Computed values

crystal, space group, functional, formation energy referenced to the Cm phases of Sn₃Si₅ and Ge₃Si₅ [meV/atom]
triclinic Sn₂GeSi₅, P1, GGA-PBE, 22.80